DFT results

Calculations on CaAg₂Sn [Fm-3m, no. 225] with r2SCAN yield a reflectance (λ = 450 nm) of 67 %, a reflectance (λ = 550 nm) of 73 %, a reflectance (λ = 633 nm) of 63 % and a reflectance (λ = 650 nm) of 61 %.
With r2SCAN, we obtain for CaSc₂Ga₆ [P6/mmm, no. 191] a reflectance (λ = 450 nm) of 56 %, a reflectance (λ = 550 nm) of 56 %, a reflectance (λ = 633 nm) of 56 % and a reflectance (λ = 650 nm) of 56 %.
Calculations on BaSO₄ [P2₁/c, no. 14] with HSE06 yield a computed smallest direct band-gap energy Eg,dir of 7.89 eV and a computed energy gap including spin-orbit interaction of 7.86 eV.
With r2SCAN, we obtain for NaCoNp₂S₄ [Cmcm, no. 63] an absolute value of eQV_zz/h at the cobalt nucleus of 49.2 MHz and a highest ν_NQR(Co) of 10.5 MHz.
Calculations on Y₄AsPTe₂ [P2/m, no. 10] with r2SCAN+rVV10 yield a real part of the dielectric constant at a wavelength of 633 nm of 5.6 and an imaginary permittivity ε″ at 633 nm of 4.7.
Calculations on Ca₂PdP₂ [C2/m, no. 12] with r2SCAN yield an average Bader volume per Ca atom of 13.7 Å^3, an average Bader volume per Pd atom of 23.2 Å^3 and an average Bader volume per P atom of 25.9 Å^3.
With r2SCAN, we obtain for (NH4)2Ge7O15 [C2/c] a formation energy of -1.38 eV atom⁻¹.
With r2SCAN, we obtain for TiBi₂ [Fddd, no. 70] a density of states at the Fermi level of 0.40 per eV per atom.
With r2SCAN, we obtain for Sc5P4O [I4] a P-site Vzz of 0.71 ×10²¹ V/m², a η of the EFG at P of 0.16, an O-site Vzz of -2.93 ×10²¹ V/m², a η of the EFG at O of 0.00, an absolute value of eQV_zz/h at the oxygen nucleus of 1.82 MHz and a highest ν_NQR(O) of 0.545 MHz.
Calculations on RbNaNpCl₅ [C2/c, no. 15] with r2SCAN+U yield an occupied Cl 3p band centre relative to the VBM of -3.09 eV.
With r2SCAN + spin-orbit coupling, we obtain for Ni5Pt6Al [C2/m] a MAE/V of 0.85 MJ/m³, a MCA energy of 0.17 meV per magnetic atom, a μ₀H_K of 4.8 T, a κ (magnetic hardness) of 2.33, an upper limit of the energy product of 39 kJ/m³ and a spin-only saturation magnetization μ₀M_s of 0.44 T.
Calculations on ZnIrNbO₆ [P4₂nm, no. 102] with r2SCAN yield an electron effective mass for density of states calculations of 8.1 m0, a conduction band effective density of states Nc at 300 K of 5.8e+20 per cm³, a splitting between the lowest CB and the next like-spin CB of 0.00 eV, a hole eff. mass of 2.9 m0, a hole DOS effective mass of 4.1 m0 and an effective density of states for holes at T = 300 K of 2.1e+20 per cm³.
Calculations on PtGaSn [F-43m, no. 216] with r2SCAN yield a Pt 5d projected DOS at the Fermi level (states/eV per Pt atom) of 0.13, a Ga 4s projected DOS at the Fermi level (states/eV per Ga atom) of 0.052, a Ga 4p projected DOS at the Fermi level (states/eV per Ga atom) of 0.27, a Sn 5s projected DOS at the Fermi level (states/eV per Sn atom) of 0.043 and a Sn 5p projected DOS at the Fermi level (states/eV per Sn atom) of 0.32.
With r2SCAN, we obtain for Ba₃Mg₄Ga₄ [Immm, no. 71] a volume-specific absorption cross-section σ_abs/V of a small sphere in H₂O (400–700 nm) of 15 μm²/μm³ and a volume-specific absorption cross-section σ_abs/V of a small sphere in H₂O (700–1350 nm) of 5.8 μm²/μm³.
With r2SCAN, we obtain for Ce₈Re₁₃B₁₂ [R-3m, no. 166] a B 2p PDOS per atom integrated over occupied states of 2.4 and an EF-referenced center of mass of the occupied B 2p partial DOS of -4.29 eV.
Calculations on NbPSe [Immm, no. 71] with r2SCAN yield an elastic shear modulus of 80.1 GPa, a Young's modulus E of 200 GPa, a Poisson's ratio of 0.25, a mass per unit volume of 6.38 g cm⁻³, an inverse volume compressibility of 132 GPa and a universal anisotropy of 0.18.
With r2SCAN, we obtain for Sr₂ZrSnO₆ [P2₁/c, no. 14] a NN Sn–O separation of 2.06 angstrom, a NN Zr–O separation of 2.09 angstrom and a NN Sr–O separation of 2.53 angstrom.
Calculations on RbUOSe₂ [P2₁/m, no. 11] with r2SCAN+rVV10 shifted to the HSE06 gap yield a n∞ of 2.14, an ε∞ of 4.60, a n at 589 nm of 2.25, a long-wavelength birefringence of 0.293, a Δn at 589 nm of 0.378 and a lowest photon energy with direct absorption coefficient α_dir ≥ 1 μm⁻¹ of 2.75 eV.
Calculations on TiPtCuAl [F-43m, no. 216] with r2SCAN yield an elastic shear modulus of 46.3 GPa, a Young's modulus E of 128 GPa, a Poisson's ratio of 0.38, a mass per unit volume of 9.70 g cm⁻³, an inverse volume compressibility of 180 GPa and a universal anisotropy of 7.4.
Calculations on LiUF₄ [C2/c, no. 15] with HSE06 yield a computed smallest direct band-gap energy Eg,dir of 2.95 eV.
Calculations on Sc₃ZrCo₄ [P4/mmm, no. 123] with r2SCAN yield a CIELAB lightness L* of 74, an a* (CIELAB colour) of 0.00, a yellowness (b*) of -5 and a chroma (C*ab) of 5.
With r2SCAN+U, we obtain for Np₂O₅ [P2/c, no. 13] an energy separation between the spin-up and spin-down valence band maxima of 1.05 eV and a CBM offset between the two spin channels of 0.55 eV.
Calculations on ordered Na₀.₅Li₀.₅AcTe₂ [P2/m, no. 10] with r2SCAN+rVV10 yield a splitting of the top two valence bands of 0.16 eV.
Calculations on C₃H₁₅Cl₃MnNO₃P [P2₁, no. 4] with r2SCAN+rVV10 yield a C 2p PDOS per atom integrated over occupied states of 3.4, an occupied C 2p band centre relative to the VBM of -5.79 eV, a P 3p PDOS per atom integrated over occupied states of 1.6, an occupied P 3p band centre relative to the VBM of -5.83 eV, an O 2p PDOS per atom integrated over occupied states of 5.0 and an occupied O 2p band centre relative to the VBM of -5.14 eV.
Calculations on VMoSe4 [P-6m2] with r2SCAN+rVV10 yield a V-site Vzz of -5.48 ×10²¹ V/m², a η of the EFG at V of 0.00, an absolute value of eQV_zz/h at the vanadium nucleus of 6.89 MHz, a highest ν_NQR(V) of 1.48 MHz, a Mo-site Vzz of -7.28 ×10²¹ V/m² and a η of the EFG at Mo of 0.00.
Calculations on ordered K₀.₅Na₀.₅PuBr₄ [P2/m, no. 10] with r2SCAN+rVV10 yield a modulus of the Pu atomic spin moment with SO coupling of 4.61 Bohr magnetons.
Calculations on V₃Ru₅ [Pbam, no. 55] with r2SCAN yield an average V Bader charge of 1.17 e and an average Ru Bader charge of -0.70 e.
Calculations on CsAlH5As3O12 [Cc] with r2SCAN yield an absolute value of eQV_zz/h at the aluminum nucleus of 2.65 MHz and a highest ν_NQR(Al) of 0.721 MHz.
Calculations on BaMgAuAl₂ [Imm2, no. 44] with r2SCAN yield a worst-axis ρ0λ of 18.3 ×10⁻¹⁶ Ω m².
Calculations on CoNiAl₂ [P4/mmm, no. 123] with r2SCAN yield a η of the EFG at Al of 0.84, an absolute value of eQV_zz/h at the aluminum nucleus of 1.33 MHz and a highest ν_NQR(Al) of 0.362 MHz.
With r2SCAN, we obtain for ordered PbZr₀.₅Ti₀.₅O₃ [Cm, no. 8] a mass per unit volume of 7.81 g cm⁻³.
Calculations on Sc₃P₂S [Immm, no. 71] with r2SCAN yield a CIELAB lightness L* of 64, an a* (CIELAB colour) of -1, a yellowness (b*) of -2 and a chroma (C*ab) of 2.